MACE-MPA-0 (machine-learned potential) predicts that NiFeMn in P3m1, No. 156 has a cell volume per atom of 11.1 Å³/atom.
LDA gives NiSi2 in Fm-3m a length of lattice vector a of 5.355 angstrom. When NiSi2 (Fm-3m) is measured, a = 5.416 Å (cubic).
PBE predicts that the point defect v_Mn× in MnSiO₄ in Cmmm, No. 65 (36-atom cell) has a total spin moment ms of the cell of 1 μB and a maximum site-projected spin moment of 2.278 μB.
PBEsol predicts that O substituting for C in Hf4C3N in Pm-3m (1 in 12) has an electronic DOS in a window of about ±0.4 eV centered on the Fermi energy of 0.175 states/eV per atom.
PET-OMat-S (machine-learned potential) predicts that the point defect v_Co× (next to 4 Co, 4 Cu and 4 Fe) in Cu₃Co₃Fe₂ in P4mm, No. 99 (32-atom cell, from the pure elements) has a ΔEf of 1.49 eV.
PBEsol gives a (111) slab of awaruite (FeNi₃) (4.0 Å film) a γ_surf of 2.38 J/m^2.
LDA predicts that Ga₆InAlP₂As₆ in Cm, No. 8 has an average electron effective mass of 0.05 m_e.
PBE gives RuPtCu2Al4 in Cmm2 a formation energy per atom of -0.62 eV/atom.